Calculated properties

compound	space group	theory	result
BaCa3Al8	P3m1	r²SCAN	distance between nearest aluminum atoms 2.79 Å; shortest Ca–Al bond length 3.31 Å; shortest Ba–Al bond length 3.37 Å
KPu2I6	P-31m	r2SCAN+U	shortest Pu–I bond length 3.18 Å; shortest K–I bond length 3.55 Å
Pd4Pt4Ag	I4/mmm	r²SCAN	distance between nearest palladium atoms 2.76 Å; distance between nearest platinum atoms 2.76 Å; shortest Pd–Ag bond length 2.78 Å
Sc2Co12Si7	P-6	r²SCAN	shortest Co–Si bond length 2.17 Å; shortest Sc–Si bond length 2.82 Å
Rb3Ru2Br9	P63/mmc	r2SCAN+rVV10	shortest Ru–Br bond length 2.50 Å; shortest Rb–Br bond length 3.52 Å
TlPaBr6	C2/m	r2SCAN+rVV10	shortest Pa–Br bond length 2.69 Å; shortest Tl–Br bond length 3.26 Å
Ba3ScPu2O9	P-3m1	r²SCAN	shortest Sc–O bond length 2.11 Å; shortest Pu–O bond length 2.14 Å; shortest Ba–O bond length 2.96 Å
Ra3Si6O9N4	P3	r²SCAN	shortest Si–O bond length 1.60 Å; shortest Si–N bond length 1.74 Å; shortest Ra–O bond length 2.76 Å
Ca3Cu2Ge3	Cmcm	r²SCAN	shortest Cu–Ge bond length 2.49 Å; shortest Ca–Ge bond length 3.01 Å; shortest Ca–Cu bond length 3.03 Å
K2CaPbSb2	Ibam	r2SCAN+rVV10	shortest Ca–Sb bond length 3.14 Å; shortest Pb–Sb bond length 3.23 Å; shortest K–Sb bond length 3.56 Å
Zr2Ir3Si4	Cmce	r²SCAN	shortest Ir–Si bond length 2.39 Å; shortest Zr–Si bond length 2.84 Å
Ca5In6	Immm	r²SCAN	distance between nearest indium atoms 2.98 Å; shortest Ca–In bond length 3.17 Å
Cs2MnBr2Cl4	I4/mmm	r2SCAN+U+rVV10	shortest Mn–Cl bond length 2.30 Å; shortest Mn–Br bond length 2.49 Å; shortest Cs–Cl bond length 3.61 Å
LaIrGe	Pnma	r²SCAN	shortest Ir–Ge bond length 2.59 Å; shortest La–Ir bond length 2.96 Å
CaYCu4	Imm2	r²SCAN	distance between nearest copper atoms 2.47 Å; shortest Y–Cu bond length 2.92 Å; shortest Ca–Cu bond length 2.96 Å
La2ScNiRh2Sn3	Amm2	r²SCAN	shortest Ni–Sn bond length 2.66 Å; shortest Rh–Sn bond length 2.76 Å; shortest Sc–Ni bond length 2.90 Å; shortest La–Rh bond length 3.00 Å